Simulation summary

r2SCAN predicts that a substitutional Bi impurity at the Hg site (Bi(Hg)) (site 2 of 2) in CuHgSeBr [Pmma] (site fraction 1/8) has an a-axis lattice constant of 10.13 angstrom, a cell length b of 4.351 angstrom, a unit cell dimension c of 9.480 angstrom, a ⟨dNN⟩ (dopant site, 2-fold coordination) of 2.859 angstrom and a ΔV/V (per-atom volumes) of -0.191 %. r2SCAN gives Nb substituting for W (next to 3 Mo, 4 Ta and 7 W) in Ta2W4Mo [R-3m] (1 in 16) an a-axis lattice constant of 4.514 angstrom, a unit cell dimension c of 19.53 angstrom, a ⟨dNN⟩ (dopant site, 14-fold coordination) of 2.966 angstrom and a ΔV/V (per-atom volumes) of 0.351 %. r2SCAN predicts that a substitutional Cd impurity at the Ga site (Cd(Ga)) (site 3 of 3) in Ga3AlNAs3 [Pmm2] (site fraction 1/12) has an a-axis lattice constant of 3.726 angstrom, a cell length b of 3.887 angstrom, a unit cell dimension c of 10.70 angstrom, a ⟨dNN⟩ (dopant site, 4-fold coordination) of 2.476 angstrom and a ΔV/V (per-atom volumes) of 1.343 %. HSE06 predicts that InGa4Al3N8 [Cm] has an a-axis lattice constant of 11.74 angstrom, a cell length b of 3.192 angstrom and a unit cell dimension c of 11.09 angstrom. r2SCAN predicts that a substitutional Pb impurity at the Pd site (Pb(Pd)) in PdSe2 [Pa-3] (x_Pb = 12.5%) has an a-axis lattice constant of 6.358 angstrom, a ⟨dNN⟩ (dopant site, 6-fold coordination) of 2.980 angstrom and a ΔV/V (per-atom volumes) of 5.953 %. r2SCAN predicts that Ba3Au2Ge4 [C2/m] has an a-axis lattice constant of 12.57 angstrom, a cell length b of 4.444 angstrom, a unit cell dimension c of 9.135 angstrom, a mass per unit volume of 7.164 g/cm^3, an average nearest-neighbour interatomic distance of 2.873 angstrom and an angle between the a and c axes of the conventional cell of 95.11 degrees. r2SCAN predicts that a substitutional Mo impurity at the Cd site (Mo(Cd)) in cinnabar-type CdTe (site fraction 1/12) has an a-axis lattice constant of 4.433 angstrom, a unit cell dimension c of 10.53 angstrom, a ⟨dNN⟩ (dopant site, 4-fold coordination) of 2.868 angstrom and a ΔV/V (per-atom volumes) of -4.601 %. r2SCAN predicts that Sn substituting for Bi in Bi2MoO6 [P42/mnm] (25% Sn) has an a-axis lattice constant of 4.959 angstrom, a unit cell dimension c of 10.22 angstrom, a ⟨dNN⟩ (dopant site, 6-fold coordination) of 2.095 angstrom and a ΔV/V (per-atom volumes) of -3.590 %.